Calculated properties

Sr2Pd2Ag (C2/c) by r2SCAN -> spectral reflectance R(λ) at 450 nm 43 %, spectral reflectance R(λ) at 550 nm 47 %, spectral reflectance R(λ) at 633 nm 50 %, spectral reflectance R(λ) at 650 nm 51 %
GaBi2 (P6/mmm, hexagonal) by r2SCAN+rVV10 -> spectral reflectance R(λ) at 450 nm 68 %, spectral reflectance R(λ) at 550 nm 66 %, spectral reflectance R(λ) at 633 nm 79 %, spectral reflectance R(λ) at 650 nm 81 %
Pd15AlSn4 (P4/mmm, tetragonal) by r2SCAN -> spectral reflectance R(λ) at 450 nm 63 %, spectral reflectance R(λ) at 550 nm 68 %, spectral reflectance R(λ) at 633 nm 66 %, spectral reflectance R(λ) at 650 nm 66 %
GdCo2Si2 (I4/mmm, tetragonal) by r2SCAN -> spectral reflectance R(λ) at 450 nm 43 %, spectral reflectance R(λ) at 550 nm 44 %, spectral reflectance R(λ) at 633 nm 46 %, spectral reflectance R(λ) at 650 nm 48 %
CaMnB4 (Cmmm) by r2SCAN -> spectral reflectance R(λ) at 450 nm 44 %, spectral reflectance R(λ) at 550 nm 50 %, spectral reflectance R(λ) at 633 nm 49 %, spectral reflectance R(λ) at 650 nm 48 %
Y3Cu2Al7 (R-3m, rhombohedral) by r2SCAN -> spectral reflectance R(λ) at 450 nm 59 %, spectral reflectance R(λ) at 550 nm 59 %, spectral reflectance R(λ) at 633 nm 59 %, spectral reflectance R(λ) at 650 nm 59 %
La2AuAl7 (P4mm, tetragonal) by r2SCAN -> spectral reflectance R(λ) at 450 nm 59 %, spectral reflectance R(λ) at 550 nm 60 %, spectral reflectance R(λ) at 633 nm 61 %, spectral reflectance R(λ) at 650 nm 61 %
Y2Co3P4 (P-4m2) by r2SCAN -> spectral reflectance R(λ) at 450 nm 44 %, spectral reflectance R(λ) at 550 nm 43 %, spectral reflectance R(λ) at 633 nm 47 %, spectral reflectance R(λ) at 650 nm 47 %
Th2Ge (I4/mcm) by r2SCAN -> spectral reflectance R(λ) at 450 nm 63 %, spectral reflectance R(λ) at 550 nm 63 %, spectral reflectance R(λ) at 633 nm 63 %, spectral reflectance R(λ) at 650 nm 64 %
HfPdZnIn (F-43m) by r2SCAN -> spectral reflectance R(λ) at 450 nm 41 %, spectral reflectance R(λ) at 550 nm 45 %, spectral reflectance R(λ) at 633 nm 51 %, spectral reflectance R(λ) at 650 nm 51 %
YTi5 (P-62m) by r2SCAN -> spectral reflectance R(λ) at 450 nm 57 %, spectral reflectance R(λ) at 550 nm 61 %, spectral reflectance R(λ) at 633 nm 57 %, spectral reflectance R(λ) at 650 nm 57 %
La2Ni3Ga (Fmmm) by r2SCAN -> spectral reflectance R(λ) at 450 nm 56 %, spectral reflectance R(λ) at 550 nm 60 %, spectral reflectance R(λ) at 633 nm 62 %, spectral reflectance R(λ) at 650 nm 62 %
La5As4S (Immm) by r2SCAN+rVV10 -> spectral reflectance R(λ) at 450 nm 30 %, spectral reflectance R(λ) at 550 nm 31 %, spectral reflectance R(λ) at 633 nm 33 %, spectral reflectance R(λ) at 650 nm 33 %
TiNiAs (Pnma, orthorhombic) by r2SCAN -> spectral reflectance R(λ) at 450 nm 50 %, spectral reflectance R(λ) at 550 nm 49 %, spectral reflectance R(λ) at 633 nm 52 %, spectral reflectance R(λ) at 650 nm 52 %
Ni2Nb9S6 (P-62m, hexagonal) by r2SCAN -> spectral reflectance R(λ) at 450 nm 46 %, spectral reflectance R(λ) at 550 nm 50 %, spectral reflectance R(λ) at 633 nm 49 %, spectral reflectance R(λ) at 650 nm 49 %
Sc5Pt2Ga5 (C2/m, monoclinic) by r2SCAN -> spectral reflectance R(λ) at 450 nm 53 %, spectral reflectance R(λ) at 550 nm 52 %, spectral reflectance R(λ) at 633 nm 52 %, spectral reflectance R(λ) at 650 nm 52 %